Computed values

We ran r²SCAN on interstitial H paired with Si substituting for Mo in Mo (space group Im-3m, #229) (108-site supercell) and found that its Si-H distance (in the most stable configuration found) is 2.89 Å.